DFT results

We ran DFT-PBEsol on a neutral Y monovacancy (site 1 of 2) in Y2VAsO8 [I-4m2] (cell size N_atoms = 36) and found that its calculated largest energy gap near the Fermi level is 3.220 eV and its calculated highest occupied to lowest unoccupied eigenvalue gap is 0.000 eV.